Calculated properties

r²SCAN gives BaAu2Al2 (space group P4/nmm) (at 1 GPa) a dilatation ΔV/V of -1.345 %. r²SCAN predicts that tetragonal NbW7 (space group P4/mmm, no. 123) (at 4 GPa) has a dilatation ΔV/V of -1.292 %. HSE gives trigonal InAl5SbAs5 (space group P3m1, no. 156) (at 2 GPa) a dilatation ΔV/V of -2.721 %. HSE gives β-silver bismuth diselenide (at 1.5 GPa) a dilatation ΔV/V of -2.422 %. r²SCAN gives rhombohedral Rh2Pt3Cu2 (space group R3m, no. 160) (at 8 GPa) a dilatation ΔV/V of -3.064 %. r2SCAN+rVV10 gives Mo2Re2S3Te5 (space group P3m1) (at 1.5 GPa) a dilatation ΔV/V of -3.596 %. r2SCAN+D3(BJ) predicts that trigonal Ta2Sn2S7Se (space group P3m1, no. 156) (at 0.5 GPa) has a dilatation ΔV/V of -1.478 %. HSE06+D3 gives COS (space group R3m) (at 4 GPa) a dilatation ΔV/V of -27.15 %. HSE06+D3 predicts that Sb2Se2Te (space group R-3m) (at 0.5 GPa) has a dilatation ΔV/V of -1.760 %. HSE gives chalcopyrite silver thioaluminate (space group I-42d, no. 122) (at 1 GPa) a dilatation ΔV/V of -1.503 %. HSE06+D3 predicts that hexagonal krypton (space group P63/mmc, no. 194) (at 4 GPa) has a dilatation ΔV/V of -39.72 %. r²SCAN gives V6TeSe (space group P3) (at 6 GPa) a dilatation ΔV/V of -2.882 %. r²SCAN predicts that hexagonal SrAuAs (space group P-6m2, no. 187) (at 1 GPa) has a dilatation ΔV/V of -1.623 %. r²SCAN gives hexagonal Zr6CrAs2 (space group P-62m, no. 189) (at 10 GPa) a dilatation ΔV/V of -6.768 %. r²SCAN gives rhombohedral Mn2NiMoO6 (space group R3, no. 146) (at 4 GPa) (remark: doubtful) a dilatation ΔV/V of -2.011 %. GGA-PBEsol predicts that tetragonal manganese(II) hydride (space group I4/mmm, no. 139) (at 15 GPa) (remark: not the ground state) has a dilatation ΔV/V of -13.09 %. r2SCAN+rVV10 gives trigonal TiSnPtSe6 (space group P312, no. 149) (at 8 GPa) a dilatation ΔV/V of -14.86 %. r²SCAN gives rhombohedral Pb7STe6 (space group R-3m, no. 166) (at 2 GPa) a dilatation ΔV/V of -4.072 %. r²SCAN predicts that rhombohedral Sn3Zn2Te5 (space group R-3m, no. 166) (at 2 GPa) has a dilatation ΔV/V of -3.686 %. r²SCAN gives rhombohedral Sc3InAlN5 (space group R3m, no. 160) (at 2 GPa) a dilatation ΔV/V of -0.902 %. r2SCAN+D3(BJ) predicts that Ga2Al2Se3S (space group P3m1) (at 3 GPa) has a dilatation ΔV/V of -7.255 %. r2SCAN+D3(BJ) predicts that trigonal TiRe2S4Se2 (space group P3m1, no. 156) (at 4 GPa) has a dilatation ΔV/V of -7.178 %. GGA-PBEsol gives anti-ThCr2Si2-type Dy2BiO2 (at 10 GPa) a dilatation ΔV/V of -11.89 %. r²SCAN gives GeSnSTe (space group P4/mmm) (at 6 GPa) a dilatation ΔV/V of -8.919 %.